PET-OMAD-S (machine-learned potential) predicts that Ta2BP(11-20) surface (space group P6_3/mmc, No. 194) (8.3 Å thick film) has a surface energy of 3.11 J/m2.